{"formula": "cubic perovskite CsCaF₃", "xc": "DFT (PBEsol)", "electron band mass [m_e]": 0.44}
{"formula": "half-Heusler NbFeBi", "sg": "F-43m", "xc": "PET-OMAD-S (machine-learned potential)", "bulk modulus B0 [GPa]": 157}
{"formula": "6H-SiC", "sg": "P6₃mc", "case": "biaxially strained by +2.4% in the (112̄0) plane", "xc": "PET-OMAD-S+D3(BJ) (machine-learned potential)", "average lattice thermal conductivity at 300 K [W/mK]": 317.9, "lattice thermal conductivity κ⊥ (normal to c) at 300 K [W/mK]": 360.9, "κL along the c axis at 300 K [W/mK]": 231.8, "isotopically pure lattice thermal conductivity κ_pure at 300 K, averaged over x, y and z [W/mK]": 354.5, "experimental value": "SiC (6H, P63mc): thermal conductivity 4.9 W/(cm K) (single crystal, in the basal plane, 300 K, n-type, N impurity 1e17 per cm3, longitudinal heat flow); unstrained SiC (6H, P63mc): thermal conductivity 5 W/(cm K) (300 K), thermal conductivity 273 W/(m K) (single crystal, along c, 300 K, semi-insulating)"}
{"formula": "rhombohedral B₄C₃", "sg": "R3̄m", "xc": "DFT (PBEsol)", "G_VRH [GPa]": 178.7, "E_VRH [GPa]": 447.0, "C11 [GPa]": 811.8, "C12 [GPa]": 150.9, "C13 [GPa]": 34.49}
{"formula": "trigonal CdH₂O₂", "sg": "P3̄m1", "xc": "GLLB-SC", "remark": "doubtful", "orientationally averaged effective hole mass (harmonic average) [m_e]": 1.321}
{"formula": "tetragonal B₂NP", "sg": "P4̄m2", "case": "-1% uniaxial strain parallel to [001]", "xc": "GLLB-SC", "computed lowest direct bandgap [eV]": 0.750}
{"formula": "rhombohedral Al₂NP", "sg": "R3̄m", "xc": "DFT (PBE)", "E_f [eV per atom]": -0.45}
{"formula": "cubic RuCoSi", "sg": "F4̄3m", "xc": "HSE06 hybrid DFT", "magnetization M [μB per atom]": 0.99}
{"formula": "WRu2", "sg": "I4/mmm", "xc": "DFT (PBEsol)", "ρλ perpendicular to the c-axis [10⁻¹⁶ Ω m²]": 4.365, "product of resistivity and electron mean free path along the c direction [10⁻¹⁶ Ω m²]": 5.921}
{"formula": "tetragonal ordered Ta₀.₅Nb₀.₅Ru", "sg": "P4/mmm", "xc": "PET-OMAD-S (machine-learned potential)", "bulk modulus B0 [GPa]": 236}
{"formula": "fluorite-type PtAl₂", "sg": "Fm3̄m", "case": "at 1.5 gigapascals", "xc": "AM05", "electronic DOS in a window of about ±0.2 eV centered on the Fermi energy [states/eV per atom]": 0.388, "average Fermi velocity [10⁵ m/s]": 10.02}
{"formula": "tetragonal ScGaAl₂N₄", "sg": "P4mm", "case": "-1% uniaxial strain parallel to [001]", "xc": "DFT (PBEsol)", "isotropic aggregate VS [km s⁻¹]": 5.915, "Debye temperature from elastic constants [K]": 922.5}